Crystal & Symmetry & Case & Method & Calculated electronic band gap [eV] \\
\hline
Cu$_3$Ga intermetallic & Pmmn, no. 59 & - & r²SCAN & 0.00 \\
YScAs (yttrium scandium arsenide) & P4/nmm, no. 129 & (100) slab, slab thickness = 12.2 Å & HSE06 & 0.00 \\
Ta$_3$NbV$_2$N$_3$ (tantalum niobium vanadium nitride) & P1, no. 1 & - & MS2 & 0.00 \\
RhPd$_3$ intermetallic & I4/mmm, no. 139 & (100) slab, slab thickness = 7.7 Å & HSE06 & 0.00 \\